DFT results

We ran SCAN+rVV10 on a neutral Fe-on-Nb antisite in Nb2FeB2 [P4/mbm] (30-atom cell, from the pure elements) (remark: doubtful: it includes the strain energy of another functional's geometry) and found that its E$_f$ is 2.0 eV.
When a neutral Te monovacancy (site 4 of 4) in CdZn$_6$Se$_3$Te$_4$ [R3m, No. 160] (42-atom cell, μ$_i$ = μ$_i$(pure element)) is calculated with r2SCAN+SOC (remark: doubtful: it includes the strain energy of another functional's geometry), the E$_f$ is 3.4 eV.
When a neutral C monovacancy (site 2 of 3) in Hf$_5$TiC$_6$ [P$\bar{3}$m1, No. 164] (36-atom cell, μ$_i$ = μ$_i$(pure element)) is calculated with HSE06 (remark: doubtful: it includes the strain energy of another functional's geometry), the E$_f$ is 0.5 eV.
We ran r2SCAN+SOC on a neutral Ag monovacancy (site 4 of 5) in Ag$_{12}$Zn$_3$Ga [P4/mmm, No. 123] (32-atom cell, μ$_i$ = μ$_i$(pure element)) (remark: doubtful: it includes the strain energy of another functional's geometry) and found that its E$_f$ is 0.7 eV.